reaction Ni(CO)4* → Ni(CO)3* + CO* on Al/Ni-terminated NiAl(110) precovered with 4.3 C2H5 per nm², surface cell area 0.94 nm²; RPBE//rev-vdW-DF2 (remark: the layer rearranges into a higher form than its reference, and a lower one may exist; the reactant is unbound in this method, so this means little); activation energy from the adsorbed reactant 0.17 eV
elementary step CH3CH2I* → CH3CHI* + H* on CO-covered Ir(111) with 7.8 preadsorbed CO per nm², surface cell area 1.03 nm²; rev-vdW-DF2 (remark: this method missed its lab check on clean surfaces' barriers; the layer rearranges into a higher form than its reference, and a lower one may exist; the barrier may be too high, as the path starts above the reactants' lowest state); activation energy from the adsorbed reactant 1.55 eV
the reaction H2* → 2 H* on Al/Co-terminated CoAl(110) precovered with 7.7 CH3 per nm², 0.91 nm² cell; rev-vdW-DF2 (remark: this method missed its lab check on clean surfaces' barriers; it may split as it lands); activation energy from the adsorbed reactant 1.19 eV
SiFI3* → SiI3* + F* on the Si-terminated Mo5Si3(110) surface; rev-vdW-DF2 (remark: this method missed its lab check; the path may rise further; only an estimate, as no saddle converged; further bonds break past the saddle); activation energy from the adsorbed reactant 0.03 eV; transition-state energy relative to the gas-phase reactant -0.78 eV
RuOF4* → RuF4* + O* on Ru(0001) precovered with 9.8 O/nm², surface cell area 1.02 nm²; rev-vdW-DF2 (remark: this method missed its lab check on clean surfaces' barriers; the layer rearranges into a higher form than its reference, and a lower one may exist); activation energy from the adsorbed reactant 0.45 eV
dissociation of adsorbed Mo(N(CH3)2)4 into adsorbed Mo(N(CH3)2)3 and adsorbed N(CH3)2 on Mo(321) carrying 7.2 C atoms per nm², surface cell area 1.67 nm²; rev-vdW-DF2 (remark: this method missed its lab check on clean surfaces' barriers; the surface itself rearranges; an adsorbed state may be short-lived); activation energy from the adsorbed reactant 0.14 eV
reaction Rh(hfac)(CO)2* → Rh(CO)2* + hfac* on Rh(111) precovered with 2.5 I per nm², 1.57 nm² cell, hfac: hexafluoroacetylacetonate; optB88-vdW//rev-vdW-DF2 (remark: the same calculation in rev-vdW-DF2 missed its lab check on clean surfaces' barriers; the barrier may be too high, as the path starts above the reactants' lowest state); activation energy from the adsorbed reactant 1.02 eV; transition-state energy relative to the gas-phase reactant -2.34 eV
the reaction CHC(CH)N* → CHCCH* + N* on Co/Si-terminated CoSi2(110); optB88-vdW//rev-vdW-DF2 (remark: the same calculation in rev-vdW-DF2 missed its lab check; the surface itself rearranges); activation energy from the adsorbed reactant 1.68 eV